bcc Sn; GFN1-xTB (tight binding); E − E(diamond structure) -1118 meV per atom